hexagonal ZnGaAl2 (space group P6_3/mmc); r²SCAN; average volume of zinc atoms by Bader partitioning 16.9 Å3; average volume of gallium atoms by Bader partitioning 18.5 Å3; average volume of aluminum atoms by Bader partitioning 13.9 Å3